{"formula": "amorphous InGaZnO4 (a-InGaZnO4)", "case": "O atom (bonded to 2 Ga and 1 Zn; 3.00 Å from the defect) at an O vacancy (charge 0; the missing O was bonded to 1 In, 1 Ga and 2 Zn; nearest metals Ga at 1.5 Å, Zn at 1.7 Å, In at 2.3 Å, Zn at 2.6 Å and Zn at 3.3 Å)", "xc": "r²SCAN", "remark": "such values missed their lab check; a learned potential made the glass", "¹⁷O quadrupole coupling C_Q (eQV_zz/h) [MHz]": 6.04, "quadrupole asymmetry parameter η": 0.45}